First-principles data

Crystal & Symmetry & System & Functional & Remark & Result \\
\hline
trigonal K$_{2}$Hg$_{2}$AsSb & P3m1 & neutral As-on-Sb antisite defect (AsSb), 24-atom cell & hybrid DFT (HSE06) & - & computed gap between filled and empty levels 0.000 eV \\
orthorhombic Pb$_{5}$CdSe$_{3}$Te$_{3}$ & Pmm2 & neutral Te-on-Pb antisite defect (TePb) (site 1 of 5), 24-atom cell & HSEsol & doubtful: the moment doesn't fit the electron count, so bands are partly filled on this k-mesh & computed gap between filled and empty levels 0.000 eV; net spin moment of the cell 0.523 μB; largest spin moment on one atom 0.208 μB \\
TaAgS2 & P63/mmc & neutral Ta vacancy, 32-atom cell & hybrid DFT (HSE06) & - & computed gap between filled and empty levels 0.000 eV; largest spin moment on one atom 0.144 μB \\
orthorhombic perovskite zinc metagermanate & - & Bi replacing Ge (BiGe), 1 in 8 & hybrid DFT (HSE06) & - & computed gap between filled and empty levels 0.583 eV; net spin moment of the cell 1 μB; largest spin moment on one atom 0.170 μB \\